Simulation summary

* free-standing (-111) slab of monoclinic (P21/c) ZrO2 with 6 cation layers, bare, doped with 1 Ca for Zr and 1 O vacancy per 44 Å² cell, dopants in the outermost cation layer: r2SCAN on r2SCAN+rVV10 geometries (remark: not checked against measurements) solution energy (taking up rock-salt CaO and giving off monoclinic ZrO2) -0.563 eV per Ca, change on doping in the vacuum-level step (face near the dopants minus far face) -0.84 eV